First-principles data

NiTa2S2O4 (Cm); DFT (PBEsol); DOS within ~0.4 eV of EF: 0.338 states/eV per atom; maximum site-projected spin moment: 1.402 μB
SiGe3S4 (Cm); DFT-LDA; DOS within ~0.4 eV of EF: 0.061 states/eV per atom; maximum phonon frequency at Γ (simulation cell): 525.4 cm⁻¹; mixing enthalpy with respect to Cmc21 SiS and Cmc21 GeS: 2.046 meV/atom
Zn3CdO4 (Pm-3m); DFT (PBEsol); DOS within ~0.4 eV of EF: 0.072 states/eV per atom; shear modulus (VRH average): 59.46 GPa; E_VRH: 160.0 GPa; maximum phonon frequency at Γ (simulation cell): 528.1 cm⁻¹; Poisson's ratio νH in the Hill approximation: 0.345; longitudinal sound speed in the polycrystalline material: 5.886 km/s
W2SnSe5Te (Cm); rVV10; DOS within ~0.4 eV of EF: 0.357 states/eV per atom
HfIr2Pt (Cmmm); DFT (PBEsol); DOS within ~0.4 eV of EF: 0.508 states/eV per atom; maximum phonon frequency at Γ (simulation cell): 196.1 cm⁻¹
La2Cr4SiGe3C2 (I4mm); DFT (PBEsol); DOS within ~0.4 eV of EF: 0.717 states/eV per atom; spin polarization near EF: 4.69 %; maximum site-projected spin moment: 0.445 μB
SrCa3Ge4 (Cm); DFT (PBEsol); DOS within ~0.4 eV of EF: 0.426 states/eV per atom; shear modulus (VRH average): 33.86 GPa; E_VRH: 82.24 GPa; maximum phonon frequency at Γ (simulation cell): 213.8 cm⁻¹; mixing enthalpy with respect to Cmcm SrGe and Cmcm CaGe: 10.36 meV/atom; Poisson's ratio νH in the Hill approximation: 0.214
La2GaAl2Ge (Amm2); DFT (PBEsol); DOS within ~0.4 eV of EF: 0.520 states/eV per atom